First-principles data

Crystal; Symmetry; Theory; Isotropic aggregate VP [km s⁻¹]; Speed of sound (shear waves, polycrystal) [km s⁻¹]; Debye temperature (elastic) [K]
RuPdGa2; Fm-3m, no. 225; PET-OMat-S (machine-learned potential); 4.734; 2.165; 298.9